First-principles data

Al<sub>4</sub>Mg<sub>3</sub>Ge<sub>2</sub> (P-62m) was studied in DFT (r2SCAN), where its number of electrons in occupied 3p states per Al atom equals 2.4, its barycentre of the filled part of the Al 3p band referenced to the Fermi energy equals -4.22 eV, its number of electrons in occupied 4s states per Ge atom equals 1.5, its barycentre of the filled part of the Ge 4s band referenced to the Fermi energy equals -8.94 eV, its number of electrons in occupied 4p states per Ge atom equals 3.6 and its barycentre of the filled part of the Ge 4p band referenced to the Fermi energy equals -3.37 eV.

Within r2SCAN+rVV10, C<sub>12</sub>H<sub>8</sub>N<sub>4</sub>S<sub>4</sub>Zn (C2/c) is found to have a number of electrons in occupied 3d states per Zn atom of 9.9, a mean energy of the filled zinc 3d states measured from the valence band edge of -5.29 eV, a number of electrons in occupied 2p states per C atom of 2.6, a mean energy of the filled carbon 2p states measured from the valence band edge of -5.12 eV, a number of electrons in occupied 2p states per N atom of 3.8 and a mean energy of the filled nitrogen 2p states measured from the valence band edge of -4.32 eV.

Within DFT (r2SCAN), NbVW4Mo2 (P-4m2) is found to have a number of electrons in occupied 4d states per Mo atom of 5.3 and a barycentre of the filled part of the Mo 4d band referenced to the Fermi energy of -2.55 eV.

Within DFT (r2SCAN), AuY<sub>2</sub>S (Cmcm) is found to have a number of electrons in occupied 4d states per Y atom of 2.1, a barycentre of the filled part of the Y 4d band referenced to the Fermi energy of -3.04 eV, a number of electrons in occupied 5d states per Au atom of 9.5, a barycentre of the filled part of the Au 5d band referenced to the Fermi energy of -5.27 eV, a number of electrons in occupied 3p states per S atom of 4.7 and a barycentre of the filled part of the S 3p band referenced to the Fermi energy of -5.23 eV.

Within r2SCAN+U+rVV10, CoCl<sub>2</sub>·4H<sub>2</sub>O (P2<sub>1</sub>/c) is found to have a number of electrons in occupied 3d states per Co atom of 7.2, a mean energy of the filled cobalt 3d states measured from the valence band edge of -2.19 eV, a number of electrons in occupied 2p states per O atom of 5.0, a mean energy of the filled oxygen 2p states measured from the valence band edge of -4.75 eV, a number of electrons in occupied 1s states per H atom of 0.4 and a mean energy of the filled hydrogen 1s states measured from the valence band edge of -7.45 eV.

LaRhAu2 (I4/mmm) was studied in DFT (r2SCAN), where its number of electrons in occupied 5d states per La atom equals 2.3, its barycentre of the filled part of the La 5d band referenced to the Fermi energy equals -2.89 eV, its number of electrons in occupied 4f states per La atom equals 0.3, its barycentre of the filled part of the La 4f band referenced to the Fermi energy equals -2.01 eV, its number of electrons in occupied 4d states per Rh atom equals 8.5 and its barycentre of the filled part of the Rh 4d band referenced to the Fermi energy equals -1.66 eV.

W2Te3Se (P-6m2) was studied in r2SCAN+rVV10, where its number of electrons in occupied 4p states per Se atom equals 4.3 and its mean energy of the filled selenium 4p states measured from the valence band edge equals -4.06 eV.

Al<sub>6</sub>GaZr (Cmmm) was studied in DFT (r2SCAN), where its number of electrons in occupied 3p states per Al atom equals 2.0 and its barycentre of the filled part of the Al 3p band referenced to the Fermi energy equals -4.06 eV.

Within DFT (r2SCAN), Al<sub>5</sub>Ga<sub>2</sub> (R-3m) is found to have a number of electrons in occupied 4s states per Ga atom of 1.2, a barycentre of the filled part of the Ga 4s band referenced to the Fermi energy of -5.37 eV, a number of electrons in occupied 4p states per Ga atom of 2.0, a barycentre of the filled part of the Ga 4p band referenced to the Fermi energy of -4.55 eV, a number of electrons in occupied 3p states per Al atom of 1.9 and a barycentre of the filled part of the Al 3p band referenced to the Fermi energy of -4.57 eV.

Cu<sub>10</sub>YLa (Pmmm) was studied in DFT (r2SCAN), where its number of electrons in occupied 5d states per La atom equals 2.5, its barycentre of the filled part of the La 5d band referenced to the Fermi energy equals -2.83 eV, its number of electrons in occupied 4f states per La atom equals 0.2, its barycentre of the filled part of the La 4f band referenced to the Fermi energy equals -2.50 eV, its number of electrons in occupied 4d states per Y atom equals 2.2 and its barycentre of the filled part of the Y 4d band referenced to the Fermi energy equals -2.83 eV.

N<sub>3</sub>H<sub>12</sub>FeP<sub>2</sub>O<sub>6</sub>F<sub>4</sub> (P2<sub>1</sub>/m) was studied in r2SCAN+U+rVV10, where its number of electrons in occupied 3p states per P atom equals 1.1, its mean energy of the filled phosphorus 3p states measured from the valence band edge equals -4.83 eV, its number of electrons in occupied 2p states per O atom equals 5.1, its mean energy of the filled oxygen 2p states measured from the valence band edge equals -2.46 eV, its number of electrons in occupied 2p states per F atom equals 5.6 and its mean energy of the filled fluorine 2p states measured from the valence band edge equals -3.69 eV.

Within DFT (r2SCAN), ZnCu<sub>5</sub>Pt<sub>2</sub> (Pbam) is found to have a number of electrons in occupied 5d states per Pt atom of 9.3, a barycentre of the filled part of the Pt 5d band referenced to the Fermi energy of -3.34 eV, a number of electrons in occupied 3d states per Cu atom of 9.8, a barycentre of the filled part of the Cu 3d band referenced to the Fermi energy of -2.63 eV, a number of electrons in occupied 3d states per Zn atom of 10 and a barycentre of the filled part of the Zn 3d band referenced to the Fermi energy of -7.42 eV.